Computed values

## Al2TiO5 (space group Cmc21, no. 36), Si replacing Al (site 1 of 2), 1 of 12 replaced
r²SCAN results
theoretical maximum gap around the Fermi energy: 3.599 eV
theoretical energy gap between occupied and unoccupied states: 0.000 eV

## Ba2VO4 (space group P21/c)
vdW-DF-cx results
theoretical maximum gap around the Fermi energy: 3.373 eV
theoretical energy gap between occupied and unoccupied states: 0.000 eV